Simulation summary

* HfZr3Cu4 in Cm: r2SCAN meta-GGA orbital-resolved DOS at EF for Hf 5d (eV⁻¹ per Hf atom) 1.30, orbital-resolved DOS at EF for Zr 4d (eV⁻¹ per Zr atom) 1.28, orbital-resolved DOS at EF for Cu 3d (eV⁻¹ per Cu atom) 0.16
* Tl3LaPu2S6 in C2/m: HSE06 hybrid DFT calculated energy gap 2.65 eV